Calculated properties

## AuAl2 as a non-crystalline solid, melt-quenched
r2SCAN on PBEsol geometries results
remark: a learned potential made the glass
electronic DOS N(εF) per atom: 0.29 states/(eV atom)
energy above the Fm-3m crystal: 0.264 eV/atom

## Rh (Fm-3m), self-supporting film (orientation (100), thickness 3.04 nm), 16 atomic layers
RPBE on rescaled r2SCAN geometries results
g(EF), electronic density of states per atom at the Fermi level: 1.49 states/(eV atom)

## TaSi2 (P6222), antisite disorder, long-range order parameter 0.50, where 1 is ordered and 0 random
LDA on PBEsol geometries results
remark: the lattice partly rebuilt itself on relaxing; a cell changed shape, which a film might not allow
g(EF), electronic density of states per atom at the Fermi level: 0.41 states/(eV atom)
per-atom energy increase over the pristine crystal: 0.385 eV/atom

## FeSi2 (P4/mmm), randomly located iron vacancy defects (V_Fe), 6.2 per 100 lattice sites, or 19% of the Fe sites
DFT (PBEsol) results
g(EF), electronic density of states per atom at the Fermi level: 0.27 states/(eV atom)

## Al3Hf (I4/mmm), randomly located hafnium vacancy defects (V_Hf), D022 structure, 6.2 per 100 lattice sites, or 25% of the Hf sites
LDA on PBEsol geometries results
g(EF), electronic density of states per atom at the Fermi level: 0.38 states/(eV atom)

## CoAl (Pm-3m), self-supporting film (orientation (110), thickness 1.4 nm), 7 atomic layers
RPBE on rescaled PBEsol geometries results
g(EF), electronic density of states per atom at the Fermi level: 0.482 states/(eV atom)

## Mo2N (I41/amd), free-standing [100] NW (diameter 0.8 nm), 18 atoms per repeat, as Mo12N6
RPBE on rescaled r2SCAN geometries results
remark: partly reconstructed from the ideal cut
g(EF), electronic density of states per atom at the Fermi level: 0.521 states/(eV atom)

## Ta (Im-3m), H atoms randomly occupying interstitial sites, 3.0 per 100 lattice sites
r2SCAN on PBEsol geometries results
g(EF), electronic density of states per atom at the Fermi level: 1.2 states/(eV atom)